Calculations on monoclinic Cs2F6LiNa3 (C2) with PET-MAD-S 1.6 (machine-learned potential) yield a volume of 16.2 Å³ per atom.
With evGW0@PBEsol, we obtain for orthorhombic CdS2SeTeZn3 (Amm2) a calculated band gap of 1.75 eV.
With DFT-HSE06, we obtain for orthorhombic Ta7W (Cmmm) a calculated band gap of 0.00 eV.
With DFT-HSE06, we obtain for HfCdZn4 (P4/mmm) a calculated band gap of 0.00 eV.
With r²SCAN+D3(BJ)-ATM, we obtain for rhombohedral Lu2MgO6Si (R-3) a mean electronic relative permittivity of 3.875, a long-wavelength refractive index (mean over directions) of 1.968 and a birefringence (extraordinary less ordinary index) of -0.035.
With DFT-r2SCAN, we obtain for tetragonal Br4InNa (I-4) a hole mass (harmonic mean over directions) of 2.183 m_e.
Calculations on tetragonal Li4Rb4SeTe3 (I4mm) with PET-OMat-S (machine-learned potential) yield a shear modulus (Hill average) of 11.01 GPa, a Young's modulus (Hill average) of 27.33 GPa, a highest zone-centre vibration of the computed cell of 317.1 cm⁻¹, an energy of mixing from RbLiTe and RbLiSe in the P4/nmm structure of 6.855 meV/atom, a Poisson's ratio (Hill average) of 0.242 and a longitudinal speed of sound in a polycrystal of 2.981 km/s.
Calculations on trigonal AgF6KZr (P312) with DFT-r2SCAN yield a mean electronic relative permittivity of 2.074, a long-wavelength refractive index (mean over directions) of 1.440 and a birefringence (extraordinary less ordinary index) of -0.070.
Calculations on tetragonal InTi3Zn2 (P4/mmm) with r²SCAN+SOC yield a formation energy of -0.22 eV per atom.
Calculations on hexagonal HgMg3O4 (P-6m2) with revPBE0 yield a calculated band gap of 1.81 eV.
With DFT-PBEsol, we obtain for RbGaSbH (P3m1) a lowest optical phonon at the zone centre (negative if imaginary) of 72.08 cm⁻¹.
Calculations on rhombohedral CsLi2Sb (R-3m) with DFT (LDA) yield a calculated band gap of 0.41 eV.
With DFT-HSE06, we obtain for orthorhombic dialuminium titanium pentaoxide (Al2TiO5) (Cmcm) (on the lattice of Sc2TiO5) a calculated smallest direct gap of 4.468 eV.
With DFT-HSE06, we obtain for tetragonal GeNbP (P4/nmm) a bulk modulus of 172 GPa.
Calculations on LiPbAs (P4/nmm) with mBEEF (remark: doubtful: the gap is so narrow that the bands may be inverted) yield a hole mass (harmonic mean over directions) of 0.126 m_e.
With rev-vdW-DF2, we obtain for AlGeSe (R-3m) an elastic constant C13 of 12.54 GPa, an elastic constant C33 of 40.56 GPa, an elastic constant C44 of 8.24 GPa and a Poisson's ratio (Hill average) of 0.270.